Calculated properties

r2SCAN+U shifted to the HSE06 gap gives trigonal Mn$_{4}$Ta$_{2}$O$_{9}$ (No. 165) a refractive index in the long-wavelength limit of 2.07, a high-frequency relative permittivity of 4.29, a RI at 589 nm of 2.13, a long-wavelength refractive-index anisotropy of 0.080, a birefringence (λ = 589 nm) of 0.089 and an Abbe number V$_{d}$ of 28.
r2SCAN shifted to the HSE06 gap predicts that orthorhombic Pr$_{3}$SbO$_{7}$ (No. 63) has a refractive index in the long-wavelength limit of 1.98, a high-frequency relative permittivity of 3.92, a RI at 589 nm of 2.01, a long-wavelength refractive-index anisotropy of 0.021, a birefringence (λ = 589 nm) of 0.023 and an Abbe number V$_{d}$ of 40.
r2SCAN+rVV10 shifted to the HSE06 gap gives monoclinic C$_{12}$H$_{6}$O$_{4}$S$_{2}$ (No. 14) a refractive index in the long-wavelength limit of 1.97, a high-frequency relative permittivity of 3.88, a RI at 589 nm of 2.09, a long-wavelength refractive-index anisotropy of 0.181, a birefringence (λ = 589 nm) of 0.184 and an Abbe number V$_{d}$ of 8.9.
r2SCAN+rVV10 shifted to the HSE06 gap predicts that monoclinic Na$_{3}$LaCe$_{2}$S$_{6}$ (No. 12) has a refractive index in the long-wavelength limit of 2.08, a high-frequency relative permittivity of 4.33, a RI at 589 nm of 2.15, a long-wavelength refractive-index anisotropy of 0.112, a birefringence (λ = 589 nm) of 0.132 and an Abbe number V$_{d}$ of 20.
r2SCAN shifted to the HSE06 gap + SOC gives CsPaGeO5 (C2/c) a refractive index in the long-wavelength limit of 1.82, a high-frequency relative permittivity of 3.32, a RI at 589 nm of 1.85, a long-wavelength refractive-index anisotropy of 0.048, a birefringence (λ = 589 nm) of 0.050 and an Abbe number V$_{d}$ of 40.
r2SCAN shifted to the HSE06 gap gives orthorhombic CdZnS$_{2}$ (No. 26) a refractive index in the long-wavelength limit of 2.28, a high-frequency relative permittivity of 5.22, a RI at 589 nm of 2.41, a long-wavelength refractive-index anisotropy of 0.027, a birefringence (λ = 589 nm) of 0.028 and a photon energy at which the direct absorption coefficient reaches 1 μm⁻¹ of 2.70 eV.
r2SCAN shifted to the HSE06 gap gives cubic K$_{4}$MgPu$_{3}$O$_{12}$ (No. 229) a refractive index in the long-wavelength limit of 2.30, a high-frequency relative permittivity of 5.31, a RI at 589 nm of 2.75, a photon energy at which the direct absorption coefficient reaches 1 μm⁻¹ of 2.36 eV, a calculated absorption threshold measured from the band-gap energy of 0.24 eV and a photon energy at which the direct absorption coefficient reaches 10 μm⁻¹ of 2.38 eV.
r2SCAN+U shifted to the HSE06 gap predicts that monoclinic AgFeP$_{2}$O$_{7}$ (No. 14) has a refractive index in the long-wavelength limit of 1.80, a high-frequency relative permittivity of 3.25, a RI at 589 nm of 1.85, a long-wavelength refractive-index anisotropy of 0.022, a birefringence (λ = 589 nm) of 0.020 and an Abbe number V$_{d}$ of 21.
r2SCAN shifted to the HSE06 gap predicts that InRbFr₂F₆ (Fm3̄m) has a refractive index in the long-wavelength limit of 1.52, a high-frequency relative permittivity of 2.30, a RI at 589 nm of 1.52, an Abbe number V$_{d}$ of 83, a photon energy at which the direct absorption coefficient reaches 1 μm⁻¹ of 7.77 eV and a calculated absorption threshold measured from the band-gap energy of 0.47 eV.
r2SCAN shifted to the HSE06 gap + SOC gives trigonal MgZnTe$_{2}$ (No. 156) a refractive index in the long-wavelength limit of 2.49, a high-frequency relative permittivity of 6.18, a RI at 589 nm of 2.74, a long-wavelength refractive-index anisotropy of 0.010, a birefringence (λ = 589 nm) of 0.057 and a photon energy at which the direct absorption coefficient reaches 1 μm⁻¹ of 2.13 eV.
r2SCAN+rVV10 shifted to the HSE06 gap predicts that PtC6N4H12Cl2 (P-1) has a refractive index in the long-wavelength limit of 1.76, a high-frequency relative permittivity of 3.08, a RI at 589 nm of 1.79, a long-wavelength refractive-index anisotropy of 0.337, a birefringence (λ = 589 nm) of 0.367 and an Abbe number V$_{d}$ of 33.
r2SCAN+rVV10 shifted to the HSE06 gap gives monoclinic Rb$_{2}$Nd$_{2}$HfS$_{6}$ (No. 12) a refractive index in the long-wavelength limit of 2.21, a high-frequency relative permittivity of 4.87, a RI at 589 nm of 2.34, a long-wavelength refractive-index anisotropy of 0.164, a birefringence (λ = 589 nm) of 0.216 and an Abbe number V$_{d}$ of 12.